SCAN+rVV10 predicts that GaAl5P5As (Cm) (+1% biaxial strain in the (001) plane) has an energy relative to the unstrained structure of 2.493 meV/atom and a ⟨σ_∥⟩ (tension positive) of 1.866 GPa.